Simulation summary

RPBE on rescaled r2SCAN geometries predicts that cleavage through a sheet of Bi on Mo sites in the (100) plane of molybdenum (Im-3m) (bismuth sheet concentration 2.52/nm², equivalent to 1 in every 4 primitive planar cells, neutral supercell, split at an interlayer distance of 1.58 Å) (remark: not checked against measurements; may be of another magnetic state) has a relaxed W_sep (total for the two surfaces) of 4.23 J/m^2.
r2SCAN+rVV10 on r2SCAN geometries gives cleavage through a sheet of Sb on Rh sites in the (111) plane of Rh (Fm-3m) (4.0 Sb per nm² or 1 per 4 primitive cells of the plane, neutral cell, cut between atomic planes 2.19 Å apart) (remark: not checked against measurements) a relaxed W_sep (total for the two surfaces) of 4.31 J/m^2.
r2SCAN+rVV10 on r2SCAN geometries gives cleavage through a sheet of Cr on Ir sites in the (111) plane of iridium (Fm-3m) (chromium sheet concentration 3.91/nm², equivalent to 1 in every 4 primitive planar cells, neutral supercell, split at an interlayer distance of 2.22 Å) (remark: not checked against measurements; r2SCAN probably overstates the clean faces' magnetism) a relaxed W_sep (total for the two surfaces) of 6.04 J/m^2.
PBEsol on rescaled r2SCAN geometries gives cleavage through a sheet of Ge on Ru sites in the (0001) plane of ruthenium (P63/mmc) (germanium sheet concentration 3.95/nm², equivalent to 1 in every 4 primitive planar cells, neutral supercell, split at an interlayer distance of 2.13 Å) (remark: not checked against measurements; may be of another magnetic state) a relaxed W_sep (total for the two surfaces) of 5.12 J/m^2.